First-principles data

compound & symmetry & case & functional & impurity formation energy for a Fermi level at the center of the band gap [eV] \\
\hline
Pt(CH5N)2(C5H6ON3)2·4H2O & P-1 & Ir_{Pt} & the study of a defect (r2SCAN+rVV10, against HSE06's band edges) & 1.47 \\
ilmenite magnesium metastannate & - & Li_{Mg} & the study of a defect (r2SCAN, against HSE06's band edges, with one trapped carrier's self-interaction removed) & 1.18 \\
O8 Pb2 Ti3 & C2/m & Al_{Ti} & the study of a defect (r2SCAN+rVV10, against HSE06's band edges) & -0.14 \\